formula & space group & theory & result & observed \\
\hline
hcp cobalt & - & LDA & magnetic moment 1.55 μB per atom & saturation moment per atom 1.7 μB (hcp) \\
Hf5Se6Te4 & P3m1 & r²SCAN & calculated band gap 0.00 eV & - \\